Simulation summary

According to MACE-MPA-0 (machine-learned potential), IrPtNi6Si8 (iridium platinum nickel silicide) (space group Pm, #6) (remark: without LO-TO splitting) has a highest Γ-point phonon frequency of 395 cm^-1.